Simulation summary

- Hg2LiBSe4 (space group I-4, #82): HSE06 effective mass of electrons 0.16 m_0
- sodium tantalum oxide (Na7TaO6) (space group R3, #146): r²SCAN+D3(BJ) effective mass of electrons 0.46 m_0
- Al2InP2Sb (space group I-4m2, #119): PBEsol effective mass of electrons 0.19 m_0
- sodium tantalum fluoride (NaTaF6) (space group P4_2/mcm, #132): vdW-DF (remark: doubtful) effective mass of electrons 6.29 m_0
- MgLiCuSnSe4 (space group I-4): MS1 effective mass of electrons 0.16 m_0
- Ag2ZnGeSe2Te2 (space group C2): HISS effective mass of electrons 0.12 m_0
- ZnMgSi2P4 (space group Cm, #8): r2SCAN effective mass of electrons 0.37 m_0
- Rb3Cs3H3BrCl2 (space group Cm, #8): LDA effective mass of electrons 0.47 m_0
- BeZn3Te2S2 (space group C2): BLYP effective mass of electrons 0.16 m_0
- ScAl2B2N5 (space group Imm2): SCAN effective mass of electrons 0.45 m_0
- Be2Zn4S2TeSe3 (space group C2): LDA effective mass of electrons 0.16 m_0
- PInO3 (space group Cmc2_1, #36): r²SCAN+D3(BJ)-ATM effective mass of electrons 0.49 m_0
- AuNa4HCl2 (space group P2/m, #10): mTASK effective mass of electrons 0.40 m_0
- AlIn2P2As (space group P3m1, #156): r2SCAN effective mass of electrons 0.10 m_0
- Al2SSe2 (space group Imm2, #44): PBEsol effective mass of electrons 0.37 m_0
- GaInAs2O8 (space group Immm, #71): LDA effective mass of electrons 0.20 m_0
- calcium cadmium zinc selenide (Ca2CdZnSe4) (space group Amm2, #38): WC effective mass of electrons 0.20 m_0
- HgZn5Se6 (space group C222): PBEsol effective mass of electrons 0.07 m_0
- ordered In0.375Ga0.625P (space group P3m1, #156): r2SCAN effective mass of electrons 0.19 m_0
- Zn3Cd2Se2Te3 (space group R3m, #160): r2SCAN effective mass of electrons 0.11 m_0
- CuInSiTe4 (space group I-4): r2SCAN (remark: doubtful) effective mass of electrons 0.26 m_0
- TiSi3C4 (space group R3m, #160): r2SCAN effective mass of electrons 0.85 m_0
- ScAsO4 (space group Pbcn, #60): PBEsol (remark: doubtful: two programs disagree under PBEsol) effective mass of electrons 0.77 m_0
- RbKCdO2 (space group I4mm): PBEsol effective mass of electrons 0.66 m_0